{"formula": "W on Ga's site with added F near the interface of amorphous Al2O3 on amorphous InGaZnO4", "case": "2.4 Å into the amorphous InGaZnO4 from interface 1", "xc": "r2SCAN", "remark": "one site in one model; includes a wider rearrangement of the stack; not checked against measurements", "binding energy (positive if bound) relative to a free F atom (charge +2 before and after) [eV]": 5.94, "binding energy (positive if bound) relative to a free F atom (Fermi level at the VBM of amorphous InGaZnO4) [eV]": 3.85, "binding energy (positive if bound) relative to a free F atom (Fermi level at mid-gap of amorphous InGaZnO4) [eV]": 4.60, "binding energy (positive if bound) relative to a free F atom (Fermi level at the CBM of amorphous InGaZnO4) [eV]": 5.36}